First-principles data

DFT-r2SCAN predicts that a Zn atom (bonded to 4 O; 2.46 Å from the defect) at interstitial H (charge +1; as a hydroxyl; nearest metals Zn at 2.5 Å, Zn at 2.5 Å, Zn at 2.5 Å, In at 2.6 Å and In at 2.7 Å) in amorphous In-Ga-Zn oxide (In:Ga:Zn = 2:1:2) (remark: such values missed their lab check; a learned potential made the glass; the structure isn't a minimum in HSE06; the sign means little, as η is near 1) has a quadrupole coupling C_Q of ⁶⁷Zn of 17.2 MHz and a field-gradient asymmetry η of 0.99.